Co₃Si₃Ge (Cm, #8); r²SCAN (remark: doubtful: the cell and its end members may not have kept one structure); mixing enthalpy with respect to C2/m Co₃Ge₄ and C2/m Co₃Si₄ -2.734 meV per atom